formula & theory & result \\
\hline
O/Rh(111) at -2% strain & the mean of r2SCAN and BEEF-vdW & adsorption energy of atomic oxygen at 1/4 monolayer coverage -1.89 eV; adsorption energy of oxygen on increasing the coverage from 1/4 to 1/2 ML -1.45 eV; incremental adsorption energy of O from 1/2 to 1 ML coverage -0.277 eV; ΔWF at 1/4 ML coverage 0.71 eV; out-of-plane O vibration frequency at 1/4 monolayer 498 1/cm; energy change on swapping the surface and subsurface layers under oxygen 0.00 eV per atom \\
B-doped a-Ti0.50(Si,Ge)0.50/Si0.5Ge0.5 interface (sample 1, dopant on Si site 1 in layer 1, coordination 1 Ti + 1 Ge + 3 Si) & r2SCAN (VASP, relaxed, k points: 4) & E_seg relative to the bulk -0.384 eV; electron barrier height shift 0.232 eV; extra volume due to the impurity atom -11.6 Å^3 \\